Computed values

| Crystal | Symmetry | Case | Functional | Calculated min. direct gap [eV] |
|---|---|---|---|---|
| SiGe | I-4m2 | - | r2SCAN+rVV10 | 0.573 |
| ordered In0.5Ga0.5S | - | free-standing 2D crystal, uniaxial strain ε_xx = +0.5%, x ∥ shortest lattice vector | PBE0@PBE | 3.449 |
| α-LiFeO2-type lithium indium oxide | - | under biaxial strain of -2.4% in the (001) plane | GLLB-SC | 4.522 |
| ordered Ge0.25Si0.75O2 | C2, monoclinic | under biaxial strain of +4.5% in the (001) plane | DFT (PBE) | 4.352 |